crystal  space group  case  method  remark  B0 [GPa]
Y4AuZn  P4/mmm  -  MACE-MPA-0 (machine-learned potential)  -  53
HgZn2S2Se  P3m1  -  LDA  -  72
orthorhombic RhAlCu2  Pmm2  -  r2SCAN  -  170
tetragonal Ba4Hf3TiO11  P4mm  -  MACE-MPA-0 (machine-learned potential)  -  134
tetragonal K2MgBr2Cl2  I4/mmm  -  PBEsol  -  22
orthorhombic Bi2SbSe4  Imma  -  PET-OMat-S (machine-learned potential)  -  41
tetragonal NbRh  P4/mmm  -  PBEsol  -  243
cubic Lu6In2N  Fm-3m  -  PET-OMat-S (machine-learned potential)  -  68
BaPtBiO6  P-31c  -  SevenNet-l3i5 (machine-learned potential)  -  74
trigonal SiSn  P3m1  -  PET-OMat-S (machine-learned potential)  -  52
rhombohedral Ti2Nb2CrN5  R-3m  R-3m ordered phase, 43% dissimilar pairs  MACE-MPA-0 (machine-learned potential)  -  273
orthorhombic Fe2CoNi5  Pmmm  -  MEAM (force field)  -  191
orthorhombic Ti2TaMoGe2  Pmc21  -  PET-OMat-S (machine-learned potential)  -  163
tetragonal Ti2WAl2  P4/mbm  -  PET-MAD-S 1.6 (machine-learned potential)  -  144
CrMn2Pt  Fm-3m  on the lattice of CrMn2Co  PBEsol  doubtful  343
tetragonal IrCo8  I4/mmm  -  PET-OMat-S (machine-learned potential)  -  165
rhombohedral Ti3MoN4  R-3m  -  MACE-MPA-0 (machine-learned potential)  -  256
hexagonal RbBeSb  P63/mmc  -  HSE06  -  32
monoclinic Ir3Rh3Pt2Al8  C2/m  -  PET-MAD-S 1.6 (machine-learned potential)  doubtful: it relaxed to a cell whose proportions differ from the given one's by over 8%  180
rhombohedral SrIn  R-3m  input structure in space group R-3m  PET-OMAD-S (machine-learned potential)  -  27
monoclinic NaLiCoS2  Cm  -  r2SCAN  -  45
tetragonal PrRhSi  P4/nmm  -  PET-OMat-S (machine-learned potential)  -  55
monoclinic CrTa4NbB6  P2/m  fixed CrTa4NbC6 cell  PET-OMat-S (machine-learned potential)  -  325
cubic VSi  P213  -  r2SCAN  -  190